Computed values

1. EuZn<sub>5</sub> (10-10) surface (space group P6/mmm, No. 191): RPBE ΔE<sub>ads</sub> of undissociated NH<sub>3</sub> at the RPBE level -0.53 eV
2. AgBiO<sub>2</sub> (space group P2<sub>1</sub>/m, No. 11): r²SCAN+D4 energy cost of exfoliation per unit area (ΔE<sub>exf</sub>) 32.32 meV Å⁻²
3. MgHgZn<sub>2</sub>Se<sub>4</sub> (space group I-4, No. 82): r2SCAN formation energy from the elements -0.8 eV/atom
4. Ca7Zn24PdO32 (space group P1): B3LYP (remark: the magnetic order is undecided) maximum local magnetic moment 1.12 μB, spontaneous magnetization 0.03 T
5. ordered Ga<sub>0.875</sub>Al<sub>0.125</sub>Bi (space group F-43m, No. 216): PBEsol crystal density 7.14 g cm⁻³, DOS at E<sub>F</sub> 0.09 per eV per atom
6. NaPbBi<sub>2</sub> (021) surface (space group Cmm2, No. 35): r2SCAN E<sub>surf</sub> 0.3 J/m^2
7. Ca<sub>7</sub>GaTa<sub>32</sub>O<sub>88</sub> (space group P1, No. 1): r2SCAN (remark: the magnetic order is undecided) maximum local magnetic moment 0.19 μB, spontaneous magnetization 0.01 T
8. TaMnIr2 (space group I4/mmm): r2SCAN crystal density 17.10 g cm⁻³, E<sub>hull</sub> (compound itself excluded from the hull) -46 meV atom⁻¹, cohesive energy E<sub>c</sub> 6.97 eV/atom, DOS at E<sub>F</sub> 0.26 per eV per atom
9. Li<sub>12</sub>Fe<sub>3</sub>Sn(HPO<sub>4</sub>)<sub>4</sub>(PO<sub>4</sub>)<sub>4</sub> (space group P-1, No. 2): r²SCAN+U bulk modulus 70 GPa
10. Mn<sub>15</sub>Ni<sub>16</sub>Ag (111) surface (space group Fm-3m, No. 225): r2SCAN E<sub>surf</sub> 2.3 J/m^2
11. VB<sub>2</sub>O<sub>4</sub> (space group C2/c, No. 15): HSE06 formation energy from the elements -2.5 eV/atom
12. C11b Zr<sub>2</sub>Pd (001) surface: r²SCAN+rVV10 E<sub>surf</sub> 1.9 J/m^2